Simulation summary

Calculations on a neutral V_Fe center (site 2 of 2) in orthorhombic MnFe₆Ga₆ (Immm) (26-atom host supercell) with hybrid DFT (HSE06) yield a density of electronic states g(E) within roughly 0.4 eV on either side of the Fermi level of 0.284 states/eV per atom, a spin polarization ratio near the Fermi energy of -36.37 %, a net spin magnetic moment per cell of 35.12 μ_B and a highest spin magnetic moment among all atomic sites of 4.173 μ_B.
Calculations on a 2D sheet of Ge₂Bi₂Se₅ with hybrid DFT (HSE06) yield an ionisation energy of 5.93 eV.
Calculations on cubic CoPtZn₂(110) (Fm-3m) (8.3 Å thick film) with DFT (r2SCAN) yield a surface energy γ of 1.06 J/m^2.
Calculations on orthorhombic Ba₅Sb₄(001) (Cmce) (13.5 Å thick film) with DFT (LDA) yield a calculated band gap of 0.72 eV.
With DFT (r2SCAN), we obtain for a neutral V_Pd center (site 2 of 5) in tetragonal ScPd₁₄Ag (P4/mmm) (32 atoms per supercell, pure elements as reference) an energy of formation of 1.02 eV.
Calculations on a Pt_Ni center in a sheet of NiS₂ (substituted fraction x = 1/8) with DFT (r2SCAN) yield a calculated max. energy gap near EF of 1.013 eV and a calculated occupied-unoccupied gap of 1.013 eV.
With PBEsol+SOC, we obtain for Fe substituting for Cu in Mg6Pd2Cu (P-3m1) (1 in 4) a density of electronic states g(E) within roughly 0.4 eV on either side of the Fermi level of 0.425 states/eV per atom, a net spin magnetic moment per cell of 2.32 μ_B, a highest spin magnetic moment among all atomic sites of 2.478 μ_B and a largest absolute orbital contribution to an atom's magnetic moment of 0.170 μ_B.
With PET-OMat-S (machine-learned potential), we obtain for the (11-20) surface of SrAuBi (P-6m2) (11.9 Å film) a surface energy γ of 0.49 J/m^2.